{"formula": "isolated slab with 6 metal-atom layers built from bulk ferroelectric Pca21 ZrO₂ in the (001) orientation", "case": "polar axis ∥ c, HCl coverage of 2 per 27 Å² cell on each face, face signs from as-cut P", "xc": "one-shot HSE06 on r2SCAN+rVV10 orbitals and geometries", "remark": "not checked against measurements", "energy of the crystal that it was cut from relative to the bulk monoclinic (P21/c) phase [meV per cation]": 62.4}
{"formula": "a free-standing (110) film of 2 cation layers cut from tetragonal (P42/nmc) Hf0.5Zr0.5O2", "case": "indexed on a 3.6 × 3.6 × 5.2 Å cell, Hf and Zr in alternate planes, with 2 × (O replaced by 2 F) on each face per 26 Å² cell", "xc": "PBEsol on r2SCAN+rVV10 geometries", "remark": "not checked against measurements", "energy of the crystal that it was cut from relative to the bulk monoclinic (P21/c) phase [meV per cation]": 106.6}
{"formula": "isolated slab with 6 metal-atom layers built from bulk ferroelectric Pca21 HfO₂ in the (001) orientation", "case": "polar axis c, with 2 × (OH⁻ added on the positive face and H⁺ added on the negative face) per 26 Å² cell, faces named by its polarization as cut", "xc": "r2SCAN on r2SCAN+rVV10 geometries", "remark": "not checked against measurements", "energy of the crystal that it was cut from relative to the bulk monoclinic (P21/c) phase [meV per cation]": 61.7}